DFT results

(0001) slab in vacuum with 6 cation layers cleaved from bulk wurtzite GaN (space group P6_3mc), 2×2 supercell, 1 N³⁻ per 35 Å² cell moved from the −P face to the +P face by r²SCAN+rVV10 (remark: not checked against measurements) → mean cation q$_{Bader}$ (cation layer 1 from the +P face) 1.55 e, mean cation q$_{Bader}$ (cation layer 2 from the +P face) 1.61 e, mean cation q$_{Bader}$ (cation layer 3 from the +P face) 1.62 e, mean cation q$_{Bader}$ (cation layer 4 from the +P face) 1.62 e, mean cation q$_{Bader}$ (cation layer 5 from the +P face) 1.62 e, mean cation q$_{Bader}$ (cation layer 6 from the +P face) 1.48 e